First-principles data

NH3_ads + O_ads → NH2_ads + OH_ads on mixed Si/Ti-terminated C54-TiSi2(131) (a < b < c) | harmonic transition-state theory on rev-vdW-DF2 (remark: this method missed its lab check on barriers) | log10 of the forward reaction rate per site in s⁻¹ at unit coverages and 200 °C: -0.6 | log10 of the forward reaction rate per site in s⁻¹ at unit coverages and 300 °C: 1.5 | log10 of the forward reaction rate per site in s⁻¹ at unit coverages and 400 °C: 3.0 | log10(k_rev/s⁻¹) at 300 °C, per site at unit coverages: 7.6
Sn in place of one Ti atom 5.1 Å below the Si/Ti-terminated Ti5Si3(0001) surface | BEEF-vdW on rescaled rev-vdW-DF2 geometries (remark: the same calculation in rev-vdW-DF2 missed its lab check on pure metals) | energy change on replacing one titanium atom with tin (source: solid α-tin, sink: solid titanium): 2.16 eV
cristobalite-like GeSe2 (space group I-42d), Ru on Ge's site, with the pure elements as reservoirs | HSE06 hybrid DFT (remark: a hybrid suits this metal reservoir poorly; not checked against measurements) | defect formation energy at mid-gap: 1.27 eV | thermodynamically stable charge state at EF = E_VBM + Eg/2: 0.00 e | formation energy (charge +1, Fermi level at VBM): 0.74 eV | formation energy (charge 0, Fermi level at VBM): 1.27 eV | formation energy (charge -3, Fermi level at VBM): 6.90 eV
amorphous mixed oxide of indium, gallium and zinc in the atomic proportions 2:1:3, O atom (neighbours Ga at 1.85 Å (which has 4 O), Zn at 2.06 Å (4 O), Zn at 2.13 Å (4 O), In at 2.17 Å (6 O); 2.68 Å from the defect) at an O vacancy with one H 2.2 Å away (charge -1; as H on metal; the missing O was bonded to 1 Ga and 2 Zn; the metals nearest to the vacant site are In at 1.6 Å, In at 1.8 Å, Ga at 2.5 Å, Zn at 2.6 Å and Zn at 3.2 Å) | r2SCAN meta-GGA (remark: not checked against measurements; a learned potential made the glass; the structure isn't a minimum in HSE06; metals trap two of the electrons, and in HSE06 such forms are almost never as stable as charge +1; includes a lasting rearrangement of the glass; without the cell's charged background, about 0.2 eV higher per unit of positive charge; with the core hole its sign may differ) | initial-state ΔBE(O 1s) vs. the O mean in the defect-free film: 0.36 eV | O 1s BE shift (initial state only, same atom, defective minus pristine): 0.73 eV